Calculated properties

Q: What does r²SCAN give for the recoil ejection of SiF3 from the surface of initially bare Si(100), with buckled dimers (p(2×2)), then modified (added F: 16.9 per nm²) (kick along the outward normal to the group SiF3 as a whole, which has 1 Si-Si bond to the surface and whose Si lies 0.67 Å below the highest atom, 1.18 nm² cell at 0 K) (remark: this method missed its lab check on differences between elements' cohesive energies)?
A: The frozen-atom removal energy (to take neutral SiF3 far away with every atom frozen) is 2.94 eV.